Computed values

| formula | space group | system | method | remark | result |
|---|---|---|---|---|---|
| orthorhombic Al$_3$Ga$_4$Sb$_4$As$_3$ | Imm2 | - | HSE06 | - | V/N 26.4 A^3/atom |
| cubic RuNbLiSi | F$\bar{4}$3m | - | GAM | - | Poisson's ratio ν$_H$ in the Hill approximation 0.273; longitudinal acoustic velocity (polycrystalline average) 6.902 km/s; transverse wave speed c$_T$ in a polycrystalline solid 3.857 km/s; elastic Debye temperature θ$_D$ 540.8 K |
| orthorhombic Ga$_2$AlZn$_3$Au$_6$Sr$_3$ | F222 | -1.5% equibiaxial strain in (010), other strain components zero | PBEsol | - | D(E) averaged from about 0.4 eV below to about 0.4 eV above E$_F$ 0.452 states/eV per atom; strain energy per atom 4.980 meV/atom; average in-plane stress (σ$_{xx}$ + σ$_{yy}$)/2 (tensile > 0) -2.446 GPa |
| tetragonal Sn$_2$Mn$_2$Lu | I4/mmm | (100) biaxial strain, ε = -1.5% | PBEsol | not the ground state | V/N 20.0 A^3/atom |